Compound  Space group  System  Theory  Remark  Result
MgTi2O2(PO4)2  P21/c, #14  O self-interstitial  r2SCAN with HSE06 band edges  -  (2+/+) defect level above the top of the valence band 1.21 eV
Ba3Sc4O9  R-3m, #166  O self-interstitial  r2SCAN with HSE06 band edges  further charges may be stable  E_ZPL (electron capture, initial charge 0) 3.18 eV
Sr8Ag2Zn  C2/m, #12  -  r²SCAN  -  Ag-site Vzz -1.54 ×10²¹ V/m²; η of the EFG at Ag 0.34; Zn-site Vzz -0.99 ×10²¹ V/m²; η of the EFG at Zn 0.79; size of the Zn NMR quadrupolar coupling CQ 2.91 MHz; maximum zinc nuclear quadrupole resonance (NQR) frequency 0.795 MHz
La5IrS4  I4/m  -  r2SCAN+rVV10  -  Ir-site Vzz -35.6 ×10²¹ V/m²; η of the EFG at Ir 0.00; size of the Ir NMR quadrupolar coupling CQ 702 MHz; maximum iridium nuclear quadrupole resonance (NQR) frequency 351 MHz
monoclinic Ba2BiTaO6  -  Pb on the Bi site, in the growth that favours it most  r2SCAN with HSE06 band edges  The perfect crystal gains by a distortion that a defect or a carrier set off in another calculation, so it is probably unstable at 0 K, and these numbers are for the undistorted form  defect formation energy at mid-gap -0.59 eV
Sr2PtAuAl4  Amm2, #38  -  r²SCAN  -  Pt-site Vzz 16.7 ×10²¹ V/m²; η of the EFG at Pt 0.60; Au-site Vzz 14.3 ×10²¹ V/m²; η of the EFG at Au 0.56; size of the Au NMR quadrupolar coupling CQ 189 MHz; maximum gold nuclear quadrupole resonance (NQR) frequency 99.3 MHz
Li4Zn2F9  P-3c1, #165  -  HSE06  -  magnitude of the largest Zn magnetic moment within atomic spheres 0.14 μ_B; magnitude of the largest F magnetic moment within atomic spheres 0.11 μ_B
UICl3  C2/m, #12  -  r2SCAN+rVV10  -  V/N 32.8 Å^3/atom
amorphous indium-tellurium (14 at.% In and 86 at.% Te)  -  -  r²SCAN  -  dielectric constant κ (static) 31.052
ErPt  Pnma, #62  -  r²SCAN  -  Pt-site Vzz -17.4 ×10²¹ V/m²; η of the EFG at Pt 0.85
Pt3Au2Ga8  Cmmm, #65  197Au Mössbauer spectrum  r²SCAN  -  quadrupolar splitting for Au 0.85 mm/s; Au-site Vzz 7.96 ×10²¹ V/m²; η of the EFG at Au 0.13
MnCr2Te6  C2/m, #12  -  r2SCAN+SOC  -  orbital magnetic moment of manganese with spins along [0.44 0 1] 0.058 μ_B; orbital magnetic moment of chromium with spins along [0.44 0 1] 0.014 μ_B; orbital moment μL of Cr for b-axis magnetisation 0.010 μ_B